First-principles data

Crystal  Space group  Case  Method  Seebeck coefficient at 600 K (doping 1e+18 per cm³) [μV/K]  Seebeck coefficient at 600 K (doping 1e+19 per cm³) [μV/K]  Seebeck coefficient at 600 K (doping 1e+20 per cm³) [μV/K]  Seebeck coefficient at 600 K (doping 1e+21 per cm³) [μV/K]
Cu3PSe4 (copper selenophosphate)  Pmn2_1, No. 31  conduction electrons  HSE06 with spin–orbit coupling  -559  -366  -199  -86